At the HSE06 level, the C–C complex (C_{N}–C_{N}) in hexagonal BN (at the measured lattice, charge +1, spin 1/2, about C2v symmetry, nucleus: B with 3 N at 1.43 to 1.46 Å, 2.92 Å from the atom with the most spin, mean of 2 alike) shows a nuclear quadrupole coupling constant of ¹¹B of 3.78 MHz, an asymmetry parameter of the electric-field-gradient (EFG) tensor of 0.09, a Voronoi spin population of the atom of 0.008 electrons and a PAW-sphere p spin population of the atom of 0.004 electrons.